Computed values

orthorhombic SnZnPAs (space group I212121, no. 24) by HSE06@PBE => calculated VBM–CBM gap 0.8 eV
monoclinic zirconium tetrachloride (space group P2/c, no. 13), -4.5% uniaxial deformation along [010], cell otherwise fixed by PBE0@PBE => calculated VBM–CBM gap 5.8 eV
trigonal AlBN2 (space group P3m1, no. 156), -1% (0001) biaxial strain by GW (G₀W₀@PBE) => calculated VBM–CBM gap 5.2 eV
cubic PbSr3F8 (space group Pm-3m, no. 221), in the Ca3PbF8 lattice by PBE0@PBE => calculated VBM–CBM gap 7.3 eV
tetragonal lead titanate (space group P4mm, no. 99), under biaxial strain of +3.6% in the (100) plane, other dimensions fixed by HSE06 hybrid DFT => calculated VBM–CBM gap 2.9 eV
cubic Ca3NP (space group Pm-3m, no. 221) by DFT-LDA => calculated VBM–CBM gap 0.6 eV
orthorhombic CuCo8NbTi2 (space group Pmm2, no. 25), under biaxial strain of +2% in the (001) plane, other dimensions fixed by GGA-PBEsol => calculated VBM–CBM gap 0.0 eV
alpha-tantalum hemicarbide, pressurized to 20 GPa by GGA-PBE => calculated VBM–CBM gap 0.0 eV; vs experiment: Ta2C (P-3m1) at ambient pressure: band gap 0 eV (a metal, no gap)